{"formula": "interstitial H near the interface of SiO₂ on Si₀.₇₅Ge₀.₂₅(001) strained to Si", "case": "1.0 Å into the amorphous SiO2 from interface 2, bonded to 1 O at charge +1, bonded to 1 Si at charge -1", "xc": "TASK", "remark": "one site in one model; shallow levels aren't counted; its rebonding leaves an atom further out short of a bond", "stable charge state at the VBM of Si₀.₇₅Ge₀.₂₅ [e]": 1, "stable charge state for the Fermi level at the Si₀.₇₅Ge₀.₂₅ conduction band minimum [e]": -1}